Se₂SmTl (space group R-3m, No. 166) by DFT (PBEsol) => ΔE_f -1.2 eV/atom
YSc5AlN7 (space group R3m) by DFT (PBEsol) => ΔE_f -1.9 eV/atom
CdHg₂Te₅Zn₂ (space group R3m, No. 160) by HSE06 hybrid DFT => ΔE_f -0.5 eV/atom
Y4Ge2N (space group I4/mmm) by r²SCAN+SOC => ΔE_f -1.2 eV/atom
Cu₂K₂SeTe (space group P-6m2, No. 187) by OFR2 => ΔE_f -0.7 eV/atom
CoFeLaP₂ (space group I-4m2, No. 119) by DFT (PBEsol) => ΔE_f -1.1 eV/atom
Cl₄Ir₄OS₃ (space group P3m1, No. 156) by BEEF-vdW (remark: doubtful: it relaxed to a cell whose proportions differ from the given one's by over 8%) => ΔE_f -0.4 eV/atom
Mg₃Si₂ (space group P4/mbm, No. 127) by r2SCAN meta-GGA => ΔE_f 0.0 eV/atom
Cd₄HgSe₅ (space group I-4, No. 82) by r2SCAN meta-GGA => ΔE_f -0.7 eV/atom
Ga₂MgTi (space group P4/mmm, No. 123) by DFT (PBEsol) => ΔE_f -0.4 eV/atom
AgS₄Sr₂Y (space group P2/m, No. 10) by DFT-LDA (remark: doubtful: it includes the strain energy of another functional's geometry) => ΔE_f -1.8 eV/atom
Al₂As₂GaSb (space group I-4m2, No. 119) by r2SCAN meta-GGA => ΔE_f -0.4 eV/atom